First-principles data

r2SCAN+rVV10 predicts that the reaction AlMe3 → C3H8Al* + H* (by C-H scission; AlMe3 = trimethylaluminium) at a full inhibitor layer of butanethiol (bound by BuSH → C4H9S* + ½ H2; 6.1 per nm²) on pristine W(110) (1.48 nm² supercell) (remark: the inhibitors move aside, over an unknown barrier) has a transition-state Bader charge of the reacting W atom of 0.20 e, a transition-state Bader charge of the reacting C atom of -0.89 e and a transition-state Bader charge of the reacting H atom of -0.12 e.
transition-state theory on optB88-vdW//r2SCAN+rVV10 gives the reaction Ru(tmm)(CO)3 → Ru(tmm)(CO)2* + CO* (Ru(tmm)(CO)3 = tricarbonyl(trimethylenemethane)ruthenium) at a full inhibitor layer of (tert-butyl)(dimethylamino)dimethylsilane (bound by SiMe2(tBu)(NMe2) → SiC8H20N* + ½ H2; 1.9 per nm²) on pristine Ru(0001) (1.57 nm² slab cell, gas phase at 10 Pa) (remark: not checked against measurements; from a constrained structure, not a true saddle; the inhibitors move aside, over an unknown barrier; the rate leaves out the wait in a deeper state, so may be far too fast; the top may be a constrained point on the way into the layer; with estimated vibrations) a common logarithm of the forward reaction rate coefficient (per second, from the adsorbed state) at 250 °C of -1.3.